DFT results

the 180° domain wall on (110) in polar orthorhombic (Pca21) Hf0.5Zr0.5O2, with the tetragonal pattern reversed and the polar layers in register, cations ordered in planes that alternate along b by r2SCAN+rVV10 → mean Hf bond length inside a domain 2.144 Å, mean Zr bond length inside a domain 2.160 Å, ⟨d(Hf)⟩ at the DW 2.144 Å, ⟨d(Zr)⟩ at the DW 2.161 Å, mean Hf bond length at the transition state for domain-wall motion 2.140 Å, mean Zr bond length at the transition state for domain-wall motion 2.163 Å